Formula & Symmetry & Case & Method & Calculated bandgap energy [eV] \\
\hline
TaMoRuCo2Rh3 & Pm, no. 6 & - & DFT-HSE06 & 0.0 \\
MoOBr4 & P1, no. 1 & - & DFT (LDA) & 0.6 \\
WAl3 & Fmmm, no. 69 & - & r²SCAN+SOC & 0.0 \\
Cd2Hg2Zn4Se7S & Pm & - & ωB97X & 5.3 \\
Pt2PdGe4 & R-3m, no. 166 & (11-20) face, thickness t = 7.9 Å & r²SCAN+SOC & 0.0 \\
V2Ru & Cmcm, no. 63 & (010) face, thickness t = 12.6 Å & DFT (LDA) & 0.0 \\
HgZnSSe & P2221 & - & HISS & 1.5 \\
Nb2CrCo & P4/mmm, no. 123 & - & DFT-PBEsol & 0.0 \\